| compound | method | log10 of the selectivity toward oxide |
|---|---|---|
| SiH₂(N₁CCCC₁)₂ at a process temperature of 100 °C | B3LYP-D3(BJ) saddle energies with OrbMol vibrations in transition-state theory | 9.37 |
| (Me2N)2GeMe2 precursor at a temperature of 150 °C | B3LYP-D3(BJ) saddle energies with OrbMol vibrations in transition-state theory | 12.7 |
| trimethylmethoxysilane at a temperature of 140 °C | B3LYP-D3(BJ) energies with OrbMol vibrations in transition-state theory | 3.71 |
| Ge(iPr)Cl2(NHEt), 200 °C | B3LYP-D3(BJ) saddle energies with OrbMol vibrations in transition-state theory | 0.78 |
| SiHCl3, 300 °C | B3LYP-D3(BJ) saddle energies with OrbMol vibrations in transition-state theory | -4.30 |
| B(OMe)(NMe2)2, 400 °C | B3LYP-D3(BJ) saddle energies with OrbMol vibrations in transition-state theory | 3.99 |
| SiMe(NMe2)3, 250 °C | B3LYP-D3(BJ) energies with OrbMol vibrations in transition-state theory | 9.98 |
| tris(dimethylamino)methylsilane at 200 °C | B3LYP-D3(BJ) energies with OrbMol vibrations in transition-state theory | 11.1 |
| SiF3(NHMe) at 230 °C | B3LYP-D3(BJ) saddle energies with OrbMol vibrations in transition-state theory | 2.10 |
| GeH2Cl(NHMe), 250 °C | B3LYP-D3(BJ) saddle energies with OrbMol vibrations in transition-state theory | 2.11 |
| SiHF2(NHiPr), 450 °C | B3LYP-D3(BJ) saddle energies with OrbMol vibrations in transition-state theory | 2.41 |
| B(CF₃)Cl₂ at a process temperature of 200 °C | B3LYP-D3(BJ) energies with OrbMol vibrations in transition-state theory | -3.31 |